DFT results

a-Al2O3 on a-InGaZnO4, O atom (bonded to 1 Al at 1.81 Å and 2 Ga at 1.88 to 1.94 Å; 4.5 Å from the defect's centre; 0.1 Å into the amorphous Al2O3 from the interface) at an O vacancy (charge +2; 0.2 Å into the amorphous InGaZnO4 from the interface) in a stack; PBEsol ΔSCF on HSE06 geometries (remark: atoms' shifts narrowly missed their lab check; one small model of the interface; includes a wider rearrangement of the stack; not converged with the cell's size); O 1s XPS peak shift toward higher binding energy from the average position inside the amorphous Al2O3 before the defect is introduced 0.56 eV; initial-state O 1s CLS vs. the mean line of the defect-free a-Al2O3 interior 1.16 eV
volatilization of 2 formula units of crystalline Dy(C5H5)2Cl as one Dy2C20Cl2H20 molecule, chain structure, space group P212121, 4 formula units per primitive cell; rev-vdW-DF2 (remark: this method missed its lab check on differences between like compounds; probably too high, as the crystal has no thermal expansion or disorder; a very soft mode may overstate the entropy and pressure); ΔS_sub(298 K, 1 bar) 243 J/(mol K)
H–Ge(100)(2×1) with one Ge–H bond per dimer atom, O atom (in HO3Ru; bonded to H and Ru, and to Ge of the surface) of reacted RuO4 (split into GeHO3Ru (with GeH from the slab, on Ge) and O (on Ge)), coverage 0.78 per nm²; r2SCAN ΔSCF on r2SCAN+rVV10 geometries (remark: not checked against measurements; other products may be lower); initial-state contribution to the O 1s core-level shift relative to O bonded to Ru in gas-phase RuO4 -1.77 eV
reaction (Cp)* → CHCHCHCHCH* on Al-terminated Ni2Al3(10-11); rev-vdW-DF2 (remark: not checked against measurements); reaction energy at infinite separation of the adsorbed species 0.20 eV